Within DFT (r2SCAN), I substituting for S (next to 3 Mo) in TaMoS4 (P-6m2) (1 in 36) (remark: doubtful: it includes the strain energy of another functional's geometry) is found to have a substitution energy of 1.1 eV.

Within PET-OMAD-S (machine-learned potential), boron substituting for carbon (B_C) (next to 6 W) in trigonal TiW3C2N2 (No. 156) (1/8 substitution) is found to have a substitution energy of -0.2 eV.

Within r²SCAN+rVV10, vanadium substituting for titanium in tetragonal TiHfCN (No. 119) (1/8 substitution) (remark: doubtful: it includes the strain energy of another functional's geometry) is found to have a substitution energy of 1.6 eV.

Within PBE+D3, oxygen substituting for nitrogen (O_N) (site 2 of 2) in rhombohedral B3N2P (No. 155) (1/12 substitution) (remark: doubtful: it includes the strain energy of another functional's geometry) is found to have a substitution energy of 0.0 eV.

Phosphorus substituting for tellurium (P_Te) in orthorhombic W2S3Te (No. 31) (1/4 substitution) was studied in PET-OMAD-S (machine-learned potential) (remark: doubtful: it includes the strain energy of another functional's geometry), where its substitution energy equals -0.1 eV.

Within DFT (LDA), boron substituting for carbon (B_C) (site 4 of 4) in trigonal VSi3C4 (No. 156) (1/16 substitution) (remark: doubtful: it includes the strain energy of another functional's geometry) is found to have a substitution energy of 1.7 eV.

Within MACE-MPA-0 (machine-learned potential), Hf substituting for Ta (8-fold site) in Ta2Se (P4/nmm) (1 in 16) (remark: doubtful: it includes the strain energy of another functional's geometry) is found to have a substitution energy of -0.9 eV.

Within PET-OMat-S (machine-learned potential), germanium substituting for aluminum (Ge_Al) (next to 3 Ni) in trigonal NiCuAl4 (No. 156) (1/16 substitution) is found to have a substitution energy of 0.5 eV.

Phosphorus substituting for oxygen (P_O) in sinoite (disilicon dinitride oxide) (1/6 substitution) was studied in DFT (PBEsol), where its substitution energy equals 6.6 eV.

Se substituting for Te in Hg2STe (R3m) (1 in 7) was studied in DFT (PBE), where its substitution energy equals -0.2 eV.

Gold substituting for copper (Au_Cu) in trigonal Al2Cu (No. 164) (biaxially strained by +2% in the (0001) plane ({111} in cubic notation), substituted fraction 1/9) was studied in PET-OMAD-S (machine-learned potential), where its substitution energy equals -0.5 eV.

Within PBEsol+D3, sulfur substituting for phosphorus (S_P) (site 3 of 5) in monoclinic In2GaAl2P5 (No. 8) (1/15 substitution) (remark: doubtful: it includes the strain energy of another functional's geometry) is found to have a substitution energy of 0.2 eV.

Within PET-OMat-S (machine-learned potential), lead substituting for indium (Pb_In) (next to 3 As and 1 P) in trigonal InGaPAs (No. 156) (1/8 substitution) is found to have a substitution energy of 1.0 eV.

Within DFT (PBEsol), tin substituting for aluminum (Sn_Al) (site 4 of 4) in orthorhombic TiTaAl4 (No. 38) (1/24 substitution) is found to have a substitution energy of 0.9 eV.

Within DFT (LDA), phosphorus substituting for indium (P_In) in rhombohedral InGaO3 (No. 161) (1/8 substitution) is found to have a substitution energy of 2.2 eV.

Within DFT (PBE), nitrogen substituting for oxygen (N_O) in corundum (alumina) (1/24 substitution) (remark: doubtful: it includes the strain energy of another functional's geometry) is found to have a substitution energy of 5.2 eV.

Al substituting for Ge (next to 1 Ge and 3 Si) in Ge3Si (P63mc) (under -1.6% of biaxial strain in the (0001) plane, 1 in 24) was studied in DFT (PBE) (remark: doubtful: it includes the strain energy of another functional's geometry), where its substitution energy equals 0.3 eV.

Aluminum substituting for germanium (Al_Ge) in rhombohedral GST124 (No. 160) (1/4 substitution) was studied in DFT (LDA), where its substitution energy equals -0.4 eV.

Within DFT (r2SCAN), hafnium substituting for niobium (Hf_Nb) in monoclinic TaNbAsP (No. 7) (1/8 substitution) is found to have a substitution energy of -0.3 eV.

Zr substituting for Ti in CuTi2S4 (I41/amd) (1 in 8) was studied in MACE-MPA-0 (machine-learned potential), where its substitution energy equals -0.5 eV.

Within SevenNet-l3i5 (machine-learned potential), tellurium substituting for iodine (Te_I) in tetragonal Cs2FI (No. 127) (1/8 substitution) is found to have a substitution energy of 2.0 eV.

Ga substituting for Al (site 2 of 2) in In3Al2NAs4 (Cm) (1 in 6) was studied in DFT (LDA) (remark: doubtful: it includes the strain energy of another functional's geometry), where its substitution energy equals 0.3 eV.

Within SevenNet-l3i5 (machine-learned potential), Pd substituting for Ni in Ni (Fm-3m) (1 in 27) is found to have a substitution energy of 0.2 eV.

Within MACE-MPA-0+D3(BJ) (machine-learned potential), silicon substituting for phosphorus (Si_P) in tetragonal lithium zinc thiophosphate (No. 82) (1/5 substitution) is found to have a substitution energy of -0.8 eV.

Within DFT (PBE), C substituting for N (site 1 of 2) in β-Si3N4 (P63/m) (1 in 24) (remark: doubtful: it includes the strain energy of another functional's geometry) is found to have a substitution energy of 3.3 eV.

Within DFT (LDA), antimony substituting for silicon (Sb_Si) (next to 6 Si, 1 Ti, 3 W and 2 Zr) in orthorhombic ZrW2TiSi4 (No. 25) (1/16 substitution) is found to have a substitution energy of 1.0 eV.

P substituting for O (site 2 of 6) in MgCdZn6O8 (Cm) (1 in 16) was studied in SevenNet-0 (machine-learned potential), where its substitution energy equals 3.9 eV.

Within SevenNet-0+D3(BJ) (machine-learned potential), Sb substituting for Te (site 2 of 2) in Te (C2) (under +1.5% of biaxial strain in the (11-20) plane, 1 in 24) is found to have a substitution energy of -0.2 eV.

Within DFT (PBE), zinc substituting for beryllium (Zn_Be) (site 3 of 3) in monoclinic Be5Fe2Al4 (No. 12) (1/15 substitution) is found to have a substitution energy of 0.8 eV.

Oxygen substituting for nitrogen (O_N) in tetragonal Hf3ZrC2N2 (No. 139) (1/8 substitution) was studied in DFT (r2SCAN), where its substitution energy equals -1.5 eV.

Cadmium substituting for silver (Cd_Ag) in orthorhombic Mg2PdAg (No. 65) (+1.2% biaxial strain in the (110) plane, 1/8 doping) was studied in PET-OMAD-S (machine-learned potential), where its substitution energy equals 0.1 eV.

Within DFT (PBEsol), zinc substituting for gallium (Zn_Ga) in orthorhombic GaAlPAs (No. 25) (1/8 substitution) is found to have a substitution energy of 0.9 eV.